{"compound": "CaCu4P2", "space_group": "P42/mnm", "system": "r2SCAN structure", "method": "DFT-HSE06", "ballistic conductance per unit area across the (001) plane [×10¹⁵ S/m²]": 0.253, "ballistic conductance per unit area across the (100) plane [×10¹⁵ S/m²]": 0.159, "ballistic conductance per unit area across the (110) plane [×10¹⁵ S/m²]": 0.159, "ballistic conductance per unit area across the (101) plane [×10¹⁵ S/m²]": 0.250, "ballistic conductance per unit area across the (111) plane [×10¹⁵ S/m²]": 0.239}
{"compound": "orthorhombic YPb2", "space_group": "Cmcm, No. 63", "system": "r2SCAN structure, axes c < a < b", "method": "r2SCAN + SOC", "ballistic conductance per unit area across the (111) plane [×10¹⁵ S/m²]": 0.449}
{"compound": "tetragonal CaAg2Ge2", "space_group": "I4/mmm, No. 139", "method": "TASK", "remark": "not checked against measurements", "ballistic conductance per unit area across the (001) plane [×10¹⁵ S/m²]": 0.550, "ballistic conductance per unit area across the (100) plane [×10¹⁵ S/m²]": 0.418, "ballistic conductance per unit area across the (110) plane [×10¹⁵ S/m²]": 0.436, "ballistic conductance per unit area across the (101) plane [×10¹⁵ S/m²]": 0.445, "ballistic conductance per unit area across the (111) plane [×10¹⁵ S/m²]": 0.441, "orientation-averaged ballistic conductance per unit area [×10¹⁵ S/m²]": 0.473}
{"compound": "Mg3Au", "space_group": "P-3c1", "system": "r2SCAN structure", "method": "DFT-HSE06", "ballistic conductance per unit area across the (0001) plane [×10¹⁵ S/m²]": 0.402, "ballistic conductance per unit area across the (10-10) plane [×10¹⁵ S/m²]": 0.483, "ballistic conductance per unit area across the (11-20) plane [×10¹⁵ S/m²]": 0.498, "ballistic conductance per unit area across the (10-11) plane [×10¹⁵ S/m²]": 0.470}
{"compound": "hafnium lead carbide MAX phase", "method": "LAK", "remark": "not checked against measurements", "ballistic conductance per unit area across the (0001) plane [×10¹⁵ S/m²]": 0.259, "ballistic conductance per unit area across the (10-10) plane [×10¹⁵ S/m²]": 0.675, "ballistic conductance per unit area across the (11-20) plane [×10¹⁵ S/m²]": 0.681, "ballistic conductance per unit area across the (10-11) plane [×10¹⁵ S/m²]": 0.668, "orientation-averaged ballistic conductance per unit area [×10¹⁵ S/m²]": 0.573}
{"compound": "orthorhombic Na3Cu4S4", "space_group": "Pbam, No. 55", "system": "r2SCAN structure, axes c < a < b", "method": "DFT-HSE06", "ballistic conductance per unit area across the (001) plane [×10¹⁵ S/m²]": 0.306, "ballistic conductance per unit area across the (100) plane [×10¹⁵ S/m²]": 0.0170, "ballistic conductance per unit area across the (010) plane [×10¹⁵ S/m²]": 0.0116, "ballistic conductance per unit area across the (110) plane [×10¹⁵ S/m²]": 0.0162, "ballistic conductance per unit area across the (101) plane [×10¹⁵ S/m²]": 0.273, "ballistic conductance per unit area across the (011) plane [×10¹⁵ S/m²]": 0.297}
{"compound": "CuAl2-type dimolybdenum boride", "system": "r2SCAN structure", "method": "DFT-PBEsol", "remark": "the lattice has imaginary phonons at 295 K in one or more functionals", "ballistic conductance per unit area across the (001) plane [×10¹⁵ S/m²]": 1.10, "ballistic conductance per unit area across the (100) plane [×10¹⁵ S/m²]": 0.914, "ballistic conductance per unit area across the (110) plane [×10¹⁵ S/m²]": 0.969, "ballistic conductance per unit area across the (101) plane [×10¹⁵ S/m²]": 1.05, "ballistic conductance per unit area across the (111) plane [×10¹⁵ S/m²]": 1.05}
{"compound": "tetragonal Pt3Ga", "space_group": "I4/mcm, No. 140", "system": "r2SCAN structure", "method": "DFT-HSE06", "remark": "the lattice has imaginary phonons at 295 K in one or more functionals", "ballistic conductance per unit area across the (001) plane [×10¹⁵ S/m²]": 0.500, "ballistic conductance per unit area across the (100) plane [×10¹⁵ S/m²]": 0.574, "ballistic conductance per unit area across the (110) plane [×10¹⁵ S/m²]": 0.591, "ballistic conductance per unit area across the (101) plane [×10¹⁵ S/m²]": 0.573, "ballistic conductance per unit area across the (111) plane [×10¹⁵ S/m²]": 0.582}
{"compound": "tetragonal Na2Ca2Ta3O10", "space_group": "I4/mmm, No. 139", "system": "r2SCAN structure", "method": "DFT-HSE06", "ballistic conductance per unit area across the (001) plane [×10¹⁵ S/m²]": 0.0006130, "ballistic conductance per unit area across the (100) plane [×10¹⁵ S/m²]": 0.188, "ballistic conductance per unit area across the (110) plane [×10¹⁵ S/m²]": 0.193, "ballistic conductance per unit area across the (101) plane [×10¹⁵ S/m²]": 0.186, "ballistic conductance per unit area across the (111) plane [×10¹⁵ S/m²]": 0.192}
{"compound": "hexagonal LuPdAl", "space_group": "P-62m, No. 189", "method": "DFT-r2SCAN", "remark": "not checked against measurements; the lattice has imaginary phonons at 295 K in one or more functionals", "ballistic conductance per unit area across the (0001) plane [×10¹⁵ S/m²]": 0.741, "ballistic conductance per unit area across the (10-10) plane [×10¹⁵ S/m²]": 0.436, "ballistic conductance per unit area across the (11-20) plane [×10¹⁵ S/m²]": 0.443, "ballistic conductance per unit area across the (10-11) plane [×10¹⁵ S/m²]": 0.737, "orientation-averaged ballistic conductance per unit area [×10¹⁵ S/m²]": 0.606}
{"compound": "tetragonal ditantalum boride (Ta2B)", "space_group": "I4/mcm, No. 140", "system": "r2SCAN structure", "method": "LAK", "remark": "the lattice has imaginary phonons at 295 K in one or more functionals", "ballistic conductance per unit area across the (001) plane [×10¹⁵ S/m²]": 0.816, "ballistic conductance per unit area across the (100) plane [×10¹⁵ S/m²]": 0.455, "ballistic conductance per unit area across the (110) plane [×10¹⁵ S/m²]": 0.434, "ballistic conductance per unit area across the (101) plane [×10¹⁵ S/m²]": 0.724, "ballistic conductance per unit area across the (111) plane [×10¹⁵ S/m²]": 0.659}
{"compound": "LiBi", "space_group": "P4/mmm", "method": "LAK", "remark": "not checked against measurements", "ballistic conductance per unit area across the (001) plane [×10¹⁵ S/m²]": 0.434, "ballistic conductance per unit area across the (100) plane [×10¹⁵ S/m²]": 0.768, "ballistic conductance per unit area across the (110) plane [×10¹⁵ S/m²]": 0.868, "ballistic conductance per unit area across the (101) plane [×10¹⁵ S/m²]": 0.710, "ballistic conductance per unit area across the (111) plane [×10¹⁵ S/m²]": 0.835, "orientation-averaged ballistic conductance per unit area [×10¹⁵ S/m²]": 0.747}